DFT results

BiSc2InN4 [P4/mmm], on the lattice of YSc2InN4 by DFT-PBEsol → c33 384.0 GPa, c44 82.68 GPa
GaAlN2 [P4/mmm] by DFT-PBEsol → c33 398.6 GPa, c44 254.4 GPa
2H-tungsten telluride by r2SCAN+rVV10 → c33 44.41 GPa, c44 19.09 GPa, isotropic Poisson ratio (VRH) 0.183
W2SeTe3 [P3m1] by PBE+D3(BJ) → c33 71.03 GPa, c44 28.81 GPa, isotropic Poisson ratio (VRH) 0.172
CsRbBr2 [R-3m] by PBE+D3 → c33 15.35 GPa, c44 8.29 GPa, isotropic Poisson ratio (VRH) 0.272, polycrystalline longitudinal sound velocity 2.326 km s⁻¹, v_t (polycrystal) 1.302 km s⁻¹, elastic-constant Debye temperature T_D 118.6 K
trigonal InSc2Y3N6 [P3m1, no. 156] by DFT-PBEsol → c33 354.9 GPa, c44 107.9 GPa, isotropic Poisson ratio (VRH) 0.236, polycrystalline longitudinal sound velocity 7.567 km s⁻¹, v_t (polycrystal) 4.450 km s⁻¹, elastic-constant Debye temperature T_D 625.4 K
trigonal Mg3O2S [P-3m1, no. 164] by DFT-PBE → c33 239.9 GPa, c44 73.78 GPa, isotropic Poisson ratio (VRH) 0.244, polycrystalline longitudinal sound velocity 8.093 km s⁻¹, v_t (polycrystal) 4.711 km s⁻¹, elastic-constant Debye temperature T_D 676.9 K
rhombohedral ordered In0.5Sc0.5N [R3m, no. 160] by DFT-PBEsol → c33 228.1 GPa, c44 35.13 GPa, isotropic Poisson ratio (VRH) 0.354, polycrystalline longitudinal sound velocity 6.211 km s⁻¹, v_t (polycrystal) 2.955 km s⁻¹, elastic-constant Debye temperature T_D 402.7 K
trigonal In2AlN3 [P-3m1, no. 164] by DFT-PBE → c33 395.6 GPa, c44 100.8 GPa, isotropic Poisson ratio (VRH) 0.260, polycrystalline longitudinal sound velocity 6.712 km s⁻¹, v_t (polycrystal) 3.820 km s⁻¹, elastic-constant Debye temperature T_D 560.3 K
tetragonal AuLi2KO2 [I4mm, no. 107] by DFT-PBE → c33 119.7 GPa, c44 16.48 GPa
Mg3H4O5 [P-3m1] by PBEsol+D3 → c33 158.1 GPa, c44 28.91 GPa, isotropic Poisson ratio (VRH) 0.248
BiSbSe2Te [R3m] by DFT (LDA) → c33 60.74 GPa, c44 39.61 GPa, isotropic Poisson ratio (VRH) 0.247
Pb2CGe [P3m1] by DFT-PBEsol → c33 98.54 GPa, c44 17.87 GPa
trigonal ordered In0.5Al0.5P [P3m1, no. 156], at the lattice parameters of InAlAs2 by DFT-r2SCAN → c33 119.3 GPa, c44 33.34 GPa, isotropic Poisson ratio (VRH) 0.180, polycrystalline longitudinal sound velocity 5.478 km s⁻¹, v_t (polycrystal) 3.423 km s⁻¹, elastic-constant Debye temperature T_D 381.2 K
Sc2YN3 [I4/mmm] by DFT-PBEsol → c33 392.3 GPa, c44 146.2 GPa, isotropic Poisson ratio (VRH) 0.196, polycrystalline longitudinal sound velocity 8.819 km s⁻¹, v_t (polycrystal) 5.423 km s⁻¹, elastic-constant Debye temperature T_D 771.4 K
trigonal AlGaCu2O4 [P-3m1, no. 164] by DFT-PBEsol → c33 539.1 GPa, c44 33.49 GPa, isotropic Poisson ratio (VRH) 0.322, polycrystalline longitudinal sound velocity 6.844 km s⁻¹, v_t (polycrystal) 3.506 km s⁻¹, elastic-constant Debye temperature T_D 535.1 K
tetragonal HfLi5NAs2 [P4/mmm, no. 123] by DFT-PBEsol → c33 224.4 GPa, c44 41.64 GPa, isotropic Poisson ratio (VRH) 0.206, polycrystalline longitudinal sound velocity 5.325 km s⁻¹, v_t (polycrystal) 3.240 km s⁻¹, elastic-constant Debye temperature T_D 435.7 K
wurtzite indium(III) phosphide [P63mc, no. 186] by DFT (LDA) → c33 138.1 GPa, c44 27.60 GPa
rhombohedral ordered Ga0.5Al0.5Sb [R3m, no. 160] by DFT-PBE → c33 95.76 GPa, c44 25.73 GPa, isotropic Poisson ratio (VRH) 0.243, empirical Vickers hardness estimate 4.375 GPa, polycrystalline longitudinal sound velocity 4.266 km s⁻¹, v_t (polycrystal) 2.484 km s⁻¹ [expt.: Ga0.5Al0.5Sb (alloy, F-43m): Knoop hardness = 335 kgf/mm² (polycrystal)]
tetragonal Mg2Sb [I4/mmm, no. 139] by DFT-PBEsol → c33 79.05 GPa, c44 7.06 GPa, isotropic Poisson ratio (VRH) 0.357, polycrystalline longitudinal sound velocity 4.144 km s⁻¹, v_t (polycrystal) 1.952 km s⁻¹, elastic-constant Debye temperature T_D 229.4 K
B4 magnesium selenide by DFT-PBEsol → c33 67.98 GPa, c44 13.68 GPa, isotropic Poisson ratio (VRH) 0.363, polycrystalline longitudinal sound velocity 4.527 km s⁻¹, v_t (polycrystal) 2.099 km s⁻¹, elastic-constant Debye temperature T_D 237.1 K
trigonal GaInCu2O4 [P-3m1, no. 164] by DFT-PBE → c33 368.4 GPa, c44 23.16 GPa, isotropic Poisson ratio (VRH) 0.356, polycrystalline longitudinal sound velocity 5.535 km s⁻¹, v_t (polycrystal) 2.620 km s⁻¹, elastic-constant Debye temperature T_D 374.6 K
trigonal Al3Sb2As [P3m1, no. 156] by DFT-PBE → c33 108.8 GPa, c44 27.78 GPa, isotropic Poisson ratio (VRH) 0.256, empirical Vickers hardness estimate 4.721 GPa, polycrystalline longitudinal sound velocity 4.910 km s⁻¹, v_t (polycrystal) 2.813 km s⁻¹
trigonal MoSi4C5 [P3m1, no. 156] by GFN1-xTB (tight binding) → c33 333.5 GPa, c44 62.71 GPa
rhombohedral BiNaSSe [R3m, no. 160] by DFT-PBE → c33 52.33 GPa, c44 20.14 GPa, isotropic Poisson ratio (VRH) 0.252, polycrystalline longitudinal sound velocity 3.493 km s⁻¹, v_t (polycrystal) 2.011 km s⁻¹, elastic-constant Debye temperature T_D 224.4 K
tetragonal MoReO6 [P4mm, no. 99] by DFT-PBEsol → c33 343.4 GPa, c44 63.86 GPa, isotropic Poisson ratio (VRH) 0.295, polycrystalline longitudinal sound velocity 7.848 km s⁻¹, v_t (polycrystal) 4.230 km s⁻¹, elastic-constant Debye temperature T_D 590.4 K
rhombohedral ordered In0.5Al1.5O3 [R-3, no. 148], at the lattice parameters of GaAl3O6 by DFT-r2SCAN → c33 416.4 GPa, c44 100.4 GPa, isotropic Poisson ratio (VRH) 0.281, polycrystalline longitudinal sound velocity 9.305 km s⁻¹, v_t (polycrystal) 5.136 km s⁻¹, elastic-constant Debye temperature T_D 811.5 K
hexagonal aluminium nitride [P-6m2, no. 187] by rVV10 → c33 29.27 GPa, c44 24.41 GPa, isotropic Poisson ratio (VRH) 0.278 [expt.: AlN (P63mc): Poisson's ratio = 0.25 (ceramic, hot-pressed)]
tetragonal GaBP2 [P-4m2, no. 115] by DFT-PBEsol → c33 228.1 GPa, c44 100.8 GPa, isotropic Poisson ratio (VRH) 0.211, empirical Vickers hardness estimate 12.68 GPa, polycrystalline longitudinal sound velocity 7.739 km s⁻¹, v_t (polycrystal) 4.685 km s⁻¹
rhombohedral KSbS2 [R-3m, no. 166] by DFT (LDA) → c33 78.01 GPa, c44 34.66 GPa, isotropic Poisson ratio (VRH) 0.269, polycrystalline longitudinal sound velocity 4.823 km s⁻¹, v_t (polycrystal) 2.711 km s⁻¹, elastic-constant Debye temperature T_D 308.1 K
tetragonal Nb2KRbO6 [P4/mmm, no. 123] by DFT-PBEsol → c33 407.2 GPa, c44 98.67 GPa, isotropic Poisson ratio (VRH) 0.236, polycrystalline longitudinal sound velocity 8.172 km s⁻¹, v_t (polycrystal) 4.803 km s⁻¹, elastic-constant Debye temperature T_D 676.5 K
tetragonal Al2Ga3InN6 [P-4m2, no. 115] by DFT-PBE → c33 240.3 GPa, c44 128.8 GPa